{"compound": "Na2PdSe2", "space_group": "#36", "method": "HSE06", "calculated direct gap E_g^dir [eV]": 2.10}
{"compound": "Eu3TlO", "space_group": "Pm-3m", "method": "r2SCAN", "formation energy [eV per atom]": -1.48}
{"compound": "BiInO3", "space_group": "Pna21", "method": "HSE06+D3", "formation energy [eV per atom]": -1.42}
{"compound": "Mn2CoSb", "space_group": "#44", "method": "r2SCAN", "formation energy [eV per atom]": 0.00}